Calculated properties

[r2SCAN] Ba2AgAu4Sb3 (space group P-4m2): formation energy from the elements = -0.7 eV/atom
[PBEsol] K2TeO4 (space group I4/mmm): formation energy from the elements = -1.5 eV/atom
[LDA] TiVPtS6 (space group Cm) (remark: doubtful: it includes the strain energy of another functional's geometry): formation energy from the elements = -0.9 eV/atom
[PET-OMat-S (machine-learned potential)] ZnSn2Se3 (space group I4/mmm): formation energy from the elements = -0.4 eV/atom